non-crystalline In–Ga–Zn oxide with [In]:[Ga]:[Zn] = 3:1:2, In atom (bonded to 5 O; to 6 O without the defect; 2.65 Å from the defect) at interstitial H (charge +1; as a hydroxyl; nearest metals Ga at 2.3 Å, In at 2.7 Å, In at 2.7 Å, In at 2.9 Å and In at 2.9 Å) / DFT (r2SCAN) (remark: not checked against measurements; a learned potential made the glass; includes a lasting rearrangement of the glass; without the cell's charged background, about 0.2 eV higher per unit of positive charge; with the core hole its sign may differ) / initial-state In 1s core-level binding energy shift relative to the In average in the defect-free film: 0.01 eV / In 1s binding energy shift without final-state effects, relative to the same atom in the absence of the defect: 0.08 eV
hafnium zirconate (Pc, #7), F-Y pair (F<sub>O</sub>–Y<sub>Hf</sub>), an ordered alloy, in its lowest form at each charge / hybrid DFT (HSE06) (remark: not checked against measurements) / lowest eigenvalue of the elastic dipole tensor in charge state 0 (positive for lattice expansion): 6.4 eV / second-largest principal component of the elastic dipole tensor for charge state 0 (positive if the defect expands the lattice): 8.4 eV / P<sub>1</sub> in the 0 charge state (elastic dipole principal values ordered P<sub>1</sub> ≥ P<sub>2</sub> ≥ P<sub>3</sub>, positive for dilatation of the crystal): 12.5 eV
reaction Ir(EtCp)(chd)* + O* → Ir(EtCp)* + cyclo[CH(O)CHCH2CH2CHCH]* on Ir(100), chd: 1,3-cyclohexadiene / harmonic transition-state theory on RPBE//rev-vdW-DF2 (remark: the path may rise further; only an estimate, as no saddle converged) / common logarithm of the rate constant of the back reaction in s⁻¹ per site, at 300 °C and unit coverages: -28.7
hydroxylated rutile SnO2(110), with 4.7 terminal OH and 4.7 bridging OH per nm², surface O atom (bonded to 2 Sn, and to Sn of the adsorbate; 0.6 Å below the adsorbate-free surface's top heavy atom) beside the adsorbed product of the step (O)2Sn(NMe2)2* + H2O → (O)2Sn(NMe2)(OH)* + HNMe2 (earlier: Sn(NMe2)4 binds at O-H and loses NMe2 as HNMe2, then the grafted group loses NMe2 as HNMe2 to another O-H), coverage 0.78 per nm² / r²SCAN on r²SCAN+rVV10 geometries (remark: one NMe2 had taken a further hydrogen beforehand, which the equation doesn't show; the product may have lower forms) / ground-state QTAIM charge of O: -1.28 e / atoms-in-molecules (AIM) charge on O with the core vacancy present and its charge counted: -0.80 e
gaseous BH2(tBu), name: (tert-butyl)borane / binary-encounter-Bethe (BEB) theory on G0W0 levels//ωB97X-D3(BJ) (remark: not checked against measurements) / electron collisional ionisation rate coefficient in a Maxwellian plasma with kT_e = 2 eV: 2.2e-16 m³/s / electron collisional ionisation rate coefficient in a Maxwellian plasma with kT_e = 3 eV: 2.2e-15 m³/s / electron collisional ionisation rate coefficient in a Maxwellian plasma with kT_e = 5 eV: 1.7e-14 m³/s / electron collisional ionisation rate coefficient in a Maxwellian plasma with kT_e = 10 eV: 9.7e-14 m³/s
fluorine-terminated m-HfO<sub>2</sub>(001) with a bridging F density of 7.6 nm⁻², C atom (in C4F5; bonded to 2 C and F) of reacted hexafluorobutadiene (split into C4F5 (on Hf and O) and F (on Hf)), coverage 0.95 per nm² / PBEsol ΔSCF on r²SCAN+rVV10 geometries (remark: its lab check passed, but had no case like this; one of several forms of this termination; the surface is metastable, as it has a lower form; other products may be lower) / C 1s binding energy (referenced to the vacuum level of the adsorbate-free surface, calibrated to one measured line): 293.19 eV
non-crystalline In–Ga–Zn oxide with [In]:[Ga]:[Zn] = 3:2:1, O atom (bonded to 2 In and 1 Ga at 1.84 to 2.13 Å), defect-free, quenched sample 3 / HSE06 on r²SCAN geometries (remark: such values missed their lab check; a learned potential made the glass) / oxygen-17 quadrupolar coupling C_Q: 5.46 MHz
corundum (aluminum(III) oxide), Ga-vacancy pair (Ga<sub>Al</sub>–V<sub>O</sub>), charge +1, spin 1/2, about C1 symmetry, nucleus: Al with 5 O at 1.83 to 1.94 Å, 3.3 Å from the atom with the most spin / r²SCAN on HSE06 geometries (remark: this charge is never the stable one; the isotropic part lacks core polarization) / ²⁷Al isotropic hyperfine coupling constant: 72.7 MHz / ²⁷Al anisotropic hyperfine constant b (A∥ = a + 2b): 8.22 MHz
surface reaction SiH<sub>3</sub>Br* → SiH<sub>2</sub>Br* + H* over ZrSi<sub>2</sub>(021), Si-terminated, axes c < a < b / optB88-vdW//rev-vdW-DF2 (remark: not checked against measurements) / surface reaction energy ΔE, each adsorbate in its own cell: -1.17 eV
magnesium monoxide (Fm-3m, #225), Al-vacancy pair (Al<sub>Mg</sub>–V<sub>Mg</sub>), charge 0, spin 1/2, about Cs symmetry / hybrid DFT (HSE06) (remark: HSE06, which gave the structure, may spread the hole too far; its structure isn't quite that of the measured centre) / combined contribution of all aluminum atoms to the net spin magnetisation: 0.00 electrons / combined contribution of all magnesium atoms to the net spin magnetisation: -0.02 electrons / combined contribution of all oxygen atoms to the net spin magnetisation: 1.02 electrons
α-cristobalite SiO2(101) with 4.9 single silanols per nm², band of the O-H stretch of OH bonded to Si (one mode per cell) at the reacting site before the step B-O-H* + Hf(NMe2)4 → B-O-Hf(NMe2)3* + HNMe2 (earlier: BCl3 binds at O-H and loses Cl as HCl, then H2O replaces the grafted group's Cl with OH, releasing HCl (twice)), 1.6 nm² cell / DFT (PBEsol) (remark: such values missed their lab check in r2SCAN+rVV10) / vibrational frequency in the harmonic approximation: 3655 cm-1
As• defect bonded to one each of Al, Ga and In near the Al<sub>2</sub>O<sub>3</sub>/In<sub>0.5</sub>Ga<sub>0.5</sub>As(001) (As-terminated) interface, 1.1 Å into the In0.5Ga0.5As from interface 1, the upper As-terminated (001) face of In0.5Ga0.5As against Al2O3, total charge 0, reaction: among the atoms of As• + NH3, a step that breaks As-As and N-H and forms As-H and As-N / r²SCAN+rVV10 (remark: one path at one site in one model; a more direct path may be much lower; not checked against measurements) / apparent activation energy relative to the separated neutral dangling bond and gas-phase NH<sub>3</sub>: 0.38 eV
gaseous Zr(NMe2)2(O2CH), name: bis(dimethylamido)(formato)zirconium / ωB97M-V//ωB97X-D3(BJ) (remark: not checked against measurements) / adiabatic ionisation potential (AIP): 5.20 eV
reconstructed β-Si<sub>3</sub>N<sub>4</sub>(0001) surface, free of adsorbates, one impact of a neutral 75 eV Ar atom, incident along the normal, aimed at a point 0.1 Å from the highest Si atom, on a line that passes 0.10 Å from Si 0.6 Å below the top and 1.66 Å from N at the top, slab at 0 K, at the moment of the greatest force on the projectile / DFT (r2SCAN) (remark: not checked against measurements; one trajectory, not a mean) / relative potential energy (reference: substrate at rest, projectile far from the surface): 37.43 eV
single H adatom on bare W-terminated WC(0001) / r²SCAN+rVV10 (remark: not checked against measurements) / energy of adsorption from the free atom (negative for stable adsorption): -3.535 eV
gaseous HfH(NMe2)3, name: tris(dimethylamido)hydridohafnium / binary-encounter-Bethe (BEB) theory on G0W0 levels//ωB97X-D3(BJ) (remark: not checked against measurements) / total cross section for ionization by electron impact at 10 eV: 0.910 Å² / total cross section for ionization by electron impact at 12 eV: 2.53 Å² / total cross section for ionization by electron impact at 15 eV: 5.72 Å² / total cross section for ionization by electron impact at 20 eV: 12.7 Å² / total cross section for ionization by electron impact at 30 eV: 22.5 Å² / total cross section for ionization by electron impact at 50 eV: 30.2 Å²
N2 adsorbed on bare TiN(111), ending in Ti, coverage 1.08 per nm², intact / r²SCAN+rVV10 (remark: the slab's magnetism is unchecked; the slab's magnetism is probably much exaggerated) / surface preparation energy (distortion to the adsorption geometry): 0.61 eV / adsorbate contribution to the deformation energy: 2.89 eV / interaction energy between the deformed adsorbate and the deformed surface: -6.81 eV / non-local van der Waals contribution to the adsorption energy: -0.18 eV / ΔZPE_ads: 0.05 eV / highest harmonic vibrational frequency of the adsorbate: 1056 cm-1
monoclinic HfO<sub>2</sub>(001) sandwiched between TaN(001) electrodes, N atom (bonded to 3 Ta at 2.06 to 2.68 Å and 2 Hf at 2.10 to 2.15 Å; 0.8 Å from the defect's centre; 1.5 Å into the monoclinic HfO2(001) from the electrode's outer plane) at an O vacancy (1.9 Å into the monoclinic HfO2(001) from the electrode's outer plane) in a stack / PBEsol ΔSCF on r²SCAN geometries (remark: atoms' shifts narrowly missed their lab check; one small model of the interface; the stack has a lower, rebuilt form; atoms move off their sites) / N 1s CLS vs. the same atom with the defect absent: -0.88 eV / N 1s initial-state shift referenced to the same atom without the defect: -0.86 eV / final-state component of the N 1s CLS vs. the same atom in the defect-free cell: -0.02 eV
monoclinic zirconium(IV) oxide, Cr substituting for Zr (Cr<sub>Zr</sub>), charge 0, spin 1, about C1 symmetry, nucleus: Zr with 7 O at 2.06 to 2.28 Å, 3.27 Å from the atom with the most spin / hybrid DFT (HSE06) (remark: not checked against measurements) / ⁹¹Zr nuclear quadrupole coupling constant (NQCC): -25.9 MHz / asymmetry of the EFG tensor: 0.08
non-crystalline In–Ga–Zn oxide with [In]:[Ga]:[Zn] = 2:1:1, O atom (bonded to 2 In and 1 Ga; 2.95 Å from the defect) at interstitial H (charge -1; as H on metal; nearest metals In at 1.8 Å, In at 2.7 Å, Zn at 2.8 Å, Zn at 2.9 Å and Zn at 3.5 Å) / DFT (r2SCAN) (remark: such values missed their lab check; a learned potential made the glass; usually not the lowest form at this charge) / oxygen-17 quadrupolar coupling C_Q: 5.55 MHz / asymmetry η<sub>Q</sub> of the quadrupole coupling tensor: 0.21
gas-phase dissociative ionization e⁻ + MoCl2(NCMe)2 → MoCl(NCMe)2⁺ (rearranged) + Cl + 2 e⁻, NCMe: acetonitrile / PBE0-D3(BJ)//ωB97X-D3(BJ) (remark: not checked against measurements) / thermodynamic threshold energy at 0 K: 9.60 eV
WSe2, recoiling W atom, 2H polytype, bonded to 6 Se, 150-atom cell at 0 K, at r2SCAN+rVV10's lattice, kicked about 3° off [10-10], 65° from pointing at a bonded neighbour, on a line that passes 1.5 Å from the W atom 2.9 Å ahead, one trajectory after a recoil of 29.7 eV / r²SCAN molecular dynamics / excess potential energy over the defect-free crystal at t = 9.12 fs: 2.27 eV / excess potential energy over the defect-free crystal at t = 13.35 fs: 4.19 eV / excess potential energy over the defect-free crystal at t = 20.03 fs: 6.85 eV / excess potential energy over the defect-free crystal at t = 29.56 fs: 9.76 eV / excess potential energy over the defect-free crystal at t = 44.22 fs: 14.43 eV / excess potential energy over the defect-free crystal at t = 65.75 fs: 14.89 eV
non-crystalline In–Ga–Zn oxide with [In]:[Ga]:[Zn] = 1:4:1, Ga atom (bonded to 4 O; 3.31 Å from the defect) at an O vacancy holding two H (charge +2; as one H on metal and a hydroxyl; the missing O was bonded to 2 Ga and 1 Zn; nearest metals Ga at 1.9 Å, Ga at 2.2 Å, Zn at 2.6 Å, Ga at 3.0 Å and Ga at 3.6 Å) / DFT (r2SCAN) (remark: such values missed their lab check; a learned potential made the glass; the sign means little, as η is near 1) / gallium-71 quadrupolar coupling C_Q: -18.8 MHz / asymmetry η<sub>Q</sub> of the quadrupole coupling tensor: 0.98
diamond cubic elemental silicon (Fd-3m, #227), Bi-S pair (Bi<sub>Si</sub>–S<sub>Si</sub>), charge 0, spin 1/2, about Cs symmetry, nucleus: Bi with 3 Si at 2.62 Å, part of the defect, 3.82 Å from the atom with the most spin / r²SCAN on HSE06 geometries (remark: probably depends on the cell's size) / atomic spin population (Voronoi partitioning): 0.006 electrons